Calculated properties

SrGe2O5 (P-1) was studied in rigid-ion Morse (force field) (remark: doubtful), where its bulk modulus equals 137 GPa.

Within PET-OMAD-S (machine-learned potential), Ga4AsN3 (P-43m) is found to have a bulk modulus of 133 GPa.